DFT results

According to PBEsol, tetragonal AgNaO [#139] (initial space group I4/mmm) has an a-axis length of 9.360 Å, a c-axis length of 4.638 Å, a crystal density of 4.801 g/cc, a mean nearest-neighbour (NN) spacing of 2.141 Å and a minimum nearest-neighbour distance for Ag of 2.044 Å. Experiment gives it a = 9.52, c = 4.617 Å.